Simulation summary

Within DFT (r2SCAN), Al_Ga point defect close to the interface of amorphous HfO2 on amorphous InGa3Zn2O8 (3.0 Å into the amorphous InGa3Zn2O8 from interface 1) (remark: one site in one model; shallow levels aren't counted) is found to have a charge state stable throughout the band gap of amorphous InGa3Zn2O8 of 0.00 e.